Simulation summary

We ran LAK + Landauer transport on the Σ25 (710)[001] symmetric tilt grain boundary in fcc Cu (remark: the same calculation in r2SCAN missed its lab check; a lower structure may exist) and found that its specific resistance is 0.0864 fΩ m², its mean electron reflection probability is 8.82 % and its Landauer conductance per area is 1.020 ×10¹⁵ S/m².
When the Σ49 (9-14)[11-2] symmetric tilt grain boundary in fcc Al is calculated with PBEsol + Landauer transport (remark: the same calculation in r2SCAN missed its lab check), the specific resistance is 0.330 fΩ m², the mean electron reflection probability is 33.1 % and the Landauer conductance per area is 1.004 ×10¹⁵ S/m².
When the bcc W(110) / 3.5 H atoms per nm² / bcc W(110) junction (listed from the bottom up, close-packed rows parallel) is calculated with r2SCAN + Landauer transport (remark: this method missed its lab check on sharp joins of pure metals; an idealized interface), the specific resistance is 0.193 fΩ m², the mean electron reflection probability is 13.4 % and the Landauer conductance per area is 0.6953 ×10¹⁵ S/m².
We ran PBEsol + spin-orbit coupling + Landauer transport on the Σ3 (112)[1-10] symmetric tilt grain boundary in fcc Ir (remark: the same calculation in r2SCAN missed its lab check) and found that its specific resistance is 0.606 fΩ m², its mean electron reflection probability is 53.6 % and its Landauer conductance per area is 0.8841 ×10¹⁵ S/m².